Calculated properties

According to r²SCAN, from the Fermi surface, orthorhombic vanadium cobalt germanide VCoGe (Pnma) has an average Drude plasma frequency of 0.66 eV.

According to r2SCAN, orthorhombic TaCu3Te2Se2 (Cmm2) (temperature: 300) has a lattice thermal conductivity along the most conductive direction at room temperature (BTE, r2SCAN) of 4.39 W/(m·K), a r2SCAN-BTE orientationally averaged lattice thermal conductivity at room temperature in the isotopically pure limit of 4.24 W/(m·K), a τ_4ph⁻¹/τ_tot⁻¹ for heat-carrying modes (r2SCAN-BTE, T = 300 K) of 6.7 %, a r2SCAN BTE mean free path Λ50 at 50% thermal conductivity accumulation at room temperature of 86.6 nm, a lattice thermal conductivity along the a axis at room temperature from the Boltzmann transport equation with r2SCAN of 4.20 W/(m·K) and a κph(300 K) parallel to b from the Peierls–Boltzmann equation at the r²SCAN level of 4.39 W/(m·K).

At the r2SCAN level, a (11-20)-oriented surface of trigonal WO3 (tungstia) (P3) shows a γ_surf of 0.6 J/m^2.

At the r²SCAN+rVV10 level, monoclinic NaK2SbSeS3 (P21) shows a min. optical phonon freq. (Γ point) of 41 cm^-1, a maximum phonon frequency ω_max at Γ (with NAC) of 388 cm^-1 and a mean infrared-active phonon frequency of 104 cm^-1.